First-principles data

Crystal  Space group  Case  Method  Remark  Result  measured
CdHgSeTe  P-4m2  S substituting for Te (next to 4 Hg), 1 in every 8 substituted  PBEsol+D3(BJ)  -  substitution energy -0.6 eV  -
Ta2Nb3Fe  Cm  -  WC  -  density of states within about 0.4 eV of the Fermi energy 0.933 states/eV per atom; spin polarisation near the Fermi level 0.92 %; maximum spin magnetic moment on a single atom 0.686 Bohr magnetons  -
La2Ni3Ga2  P21/m  In substituting for Ga, 1 in every 8 substituted  DFT (LDA)  -  density of states within about 0.4 eV of the Fermi energy 0.689 states/eV per atom  -
Ag2CO3  P21/m  -  DD-r²SCANH  -  calculated max. energy gap near EF 2.553 eV; calculated gap between the highest occupied and lowest unoccupied levels 2.553 eV  band gap 2.5 eV (monoclinic)
AuCoO2  R-3m  (11-20) surface, 10.0 Å film  EV93  -  calculated band gap 0.0 eV  -
ZrTi2Pt3Si3  P3m1  (11-20) surface, d_slab = 6.3 Å  DFT-PBEsol  -  electron work function 4.1 eV  -
Sc5Ga2Si  Fmmm  Mg substituting for Sc (11-fold site), 1 in every 20 substituted  OFR2  doubtful: it includes the strain energy of another functional's geometry  substitution energy 0.7 eV  -
NiAs-type MgTe  P63/mmc  Fe substituting for Mg, 1 in every 36 substituted  DFT-r2SCAN  -  length of lattice vector a 4.207 angstrom; lattice parameter c 6.846 angstrom; avg. dopant–NN distance (6 neighbors) 2.916 angstrom; volume change per atom -0.341 %  -
GaAl5PAs5  R3  neutral As vacancy (site 2 of 3), 24-atom cell  DFT-HSE06  -  calculated max. energy gap near EF 0.743 eV; calculated gap between the highest occupied and lowest unoccupied levels 0.000 eV  -
MgFeCo3O8  R-3m  neutral O vacancy (4-fold site), supercell of 26 atoms  DFT-HSE06  -  net spin magnetisation per cell 10.22 Bohr magnetons; maximum spin magnetic moment on a single atom 3.925 Bohr magnetons  -
Ca2Ag4Zn3Al  C222  Cd substituting for Zn (8-fold site), 1 in every 9 substituted  DFT-HSE06  -  substitution energy 0.1 eV  -
Ga3Al2B3P8  P222  neutral O at an interstitial site, 32-atom cell, chemical potentials of the pure elements  MACE-MPA-0 (machine-learned potential)  -  defect formation energy -2.1 eV  -
SrCaZn2Sn2  P3m1  -  DFT-r2SCAN  doubtful: it relaxed to a cell whose proportions differ from the given one's by over 8%  average volume per atom 27 Å³ per atom  -
A15 V3Pd  Pm-3n  Na substituting for vanadium, 1 in every 24 substituted  DFT-r2SCAN  -  density of states within about 0.4 eV of the Fermi energy 1.145 states/eV per atom  -
La2Ir4CuP3  P-4m2  -  DFT-r2SCAN  -  density of states within about 0.4 eV of the Fermi energy 0.379 states/eV per atom  -
Y2CuSe  P21/m  neutral Y vacancy (7-fold site), 32-atom cell  AM05  -  density of states within about 0.4 eV of the Fermi energy 0.675 states/eV per atom  -